{"formula": "Cd2SeTe", "sg": "#115", "case": "-3.6% equibiaxial strain in (110)", "xc": "mBJ", "hole conductivity effective mass (directional harmonic mean) [m0]": 0.345}
{"formula": "thortveitite-type As2Mg2O7", "xc": "WC", "remark": "doubtful", "hole conductivity effective mass (directional harmonic mean) [m0]": 1.353}